formula; case; functional; remark; result
amorphous InGaZnO4 of low density (5.53 g/cm³); "O atom (bonded to 2 Ga and 1 Zn; 2.44 Å from the defect) at interstitial H (charge +1; as a hydroxyl; nearest metals In at 2.6 Å, Ga at 2.6 Å, In at 3.0 Å, Ga at 3.0 Å and Zn at 3.5 Å)"; DFT (r2SCAN); "such values missed their lab check; a learned potential made the glass; includes a lasting rearrangement of the glass"; "quadrupole coupling C_Q of ¹⁷O 4.91 MHz; field-gradient asymmetry η 0.44"
gaseous IrOCl3⁻; doublet, anion of: trichlorooxoiridium; r²SCAN-D4//ωB97X-D3(BJ); a ground state's spin is unsure; electronic energy of the quartet relative to the doublet -0.07 eV
hydroxylated monoclinic HfO2(-111) surface (2.3 terminal OH/nm², 2.3 bridging OH/nm²); "C atom (in C3H9HfNO; bonded to 3 H and N) of the adsorbed product of the step (O)2Hf(NEtMe)2* + H2O → (O)2Hf(NEtMe)(OH)* + HNEtMe (earlier: Hf(NEtMe)4 binds at O-H and loses NEtMe as HNEtMe, then the grafted group loses NEtMe as HNEtMe to another O-H), coverage 0.76 per nm²"; r²SCAN on r²SCAN+rVV10 geometries; the product may have lower forms; "Bader charge of C (ground state) 0.35 e; Bader charge of C (with the core hole, counting its charge) -0.74 e; adsorbate's gain of Bader electrons with the core hole (which overstates the charge transfer) 0.15"
an isolated pair of neutral K and Bi atoms; lowest electronic state found, spin-unrestricted; scalar-relativistic r²SCAN; -; "expectation value of S² (0.7 Å apart) 6.01; expectation value of S² (0.8 Å apart) 6.01; expectation value of S² (0.9 Å apart) 2.01; expectation value of S² (1 Å apart) 0.00; expectation value of S² (1.1 Å apart) 0.00; expectation value of S² (1.2 Å apart) 0.00"